Simulation summary

Formula; Symmetry; Case; Method; Remark; Ionization potential (IP) [eV]
(11-20)-oriented RhNbBaO6 surface; P312; film 10.5 angstroms in thickness; HSE06; -; 7.1
BaAgInP2; C2/m; (100) surface, 12.9 Å film; HSE12; -; 4.0
MgCd2Se3; Imm2; (010) surface, 12.8 Å film; HSEsol; -; 6.6
(11-20)-oriented Ce2N2Se surface; P-3m1; film 7.8 angstroms in thickness; r²SCAN; -; 4.4
Sr2YTaO6; P21/c; (010) surface, 8.8 Å film; HSE06; -; 6.5
ordered Sb2S1.5Se1.5; Pmc2_1; 2D sheet, 2 layers thick; LDA; doubtful; 5.5
(11-20)-oriented GaCdAsS surface; R3m; film 12.1 angstroms in thickness; r²SCAN; -; 5.6
(100)-oriented ZnBaOS surface; Pca2_1; film 9.4 angstroms in thickness; PBEsol; -; 4.4
Li2KSb; -; slab model of the (010) surface, film thickness ~14 Å, plane indexed on the ordered lattice, Ag replacing the outermost Li atoms; PBEsol; -; 3.7
(100)-oriented WGaInO6 surface; P-42_1m; film 7.0 angstroms in thickness; PBEsol; doubtful: the cells may differ in a second way, such as a distortion that only some of them made, so their differences needn't come from the stated change; 7.6
(010)-oriented SnPbSSe surface; P2_1/m; film 8.4 angstroms in thickness; HSE06; -; 5.1
LaFI2; -; 2D sheet; r²SCAN; -; 6.8